DFT results

Within DFT-r2SCAN, Sr7Y6SeF30 in R-3 is found to have a distance to the next valence band of 0.00 eV.
K3AgMo2O8 (potassium silver molybdenum oxide) in P-3m1 was studied in DFT-r2SCAN, where its distance to the next valence band equals 0.00 eV.
Within DFT-r2SCAN, BaTaN2 (barium tantalum nitride) in Cmce is found to have a distance to the next valence band of 0.26 eV.
Within DFT-r2SCAN, PbPrO2Cl in P21/m is found to have a distance to the next valence band of 0.71 eV.
Within r2SCAN+rVV10, HAsO2 in Pna21 is found to have a distance to the next valence band of 0.11 eV.
Rb2NaP (rubidium sodium phosphide) in P63/mmc was studied in r2SCAN+rVV10, where its distance to the next valence band equals 0.00 eV.
Within DFT-r2SCAN, Sr6Bi2O11 in P1 is found to have a distance to the next valence band of 0.01 eV.
Within r2SCAN+rVV10, Tl5Br4F in I4/mmm is found to have a distance to the next valence band of 0.12 eV.
C12H10CrO6 in P21 was studied in r2SCAN+rVV10, where its distance to the next valence band equals 0.00 eV.
Ba4BiAsI2 in P2/m was studied in r2SCAN+rVV10, where its distance to the next valence band equals 0.18 eV.
Within r2SCAN+rVV10, C2H6CdO6 in P21/c is found to have a distance to the next valence band of 0.05 eV.
Within r2SCAN+rVV10, K4La3BiS8 in R-3m is found to have a distance to the next valence band of 0.24 eV.
Within DFT-r2SCAN, SrSeO4 in Cmce is found to have a distance to the next valence band of 0.00 eV.
C12H10Ho2O16 in P-1 was studied in r2SCAN+rVV10, where its distance to the next valence band equals 0.00 eV.
Li3TlCl6 (lithium thallium chloride) in R3 was studied in DFT-r2SCAN, where its distance to the next valence band equals 0.00 eV.
Within DFT-r2SCAN, RaO (radium oxide) in Fm-3m is found to have a distance to the next valence band of 0.25 eV.
RbAuF4 (rubidium gold fluoride) in I4/mcm was studied in DFT-r2SCAN, where its distance to the next valence band equals 0.00 eV.
Within r2SCAN+rVV10, C13H10Cl2N2PdS in P-1 is found to have a distance to the next valence band of 0.01 eV.
Within r2SCAN+rVV10, Ti(SeO3)2 in R3 is found to have a distance to the next valence band of 0.87 eV.
Within DFT-r2SCAN, AcHgIO6 in P312 is found to have a distance to the next valence band of 0.00 eV.
BeCl2·4H2O in P21/c was studied in r2SCAN+rVV10, where its distance to the next valence band equals 0.00 eV.
NH4ZnBP2O8 in P-1 was studied in DFT-r2SCAN, where its distance to the next valence band equals 0.02 eV.
Within DFT-r2SCAN, SmSF in P4/nmm is found to have a distance to the next valence band of 0.00 eV.
Within r2SCAN+rVV10, C12H7BrN2O2S in P-1 is found to have a distance to the next valence band of 0.15 eV.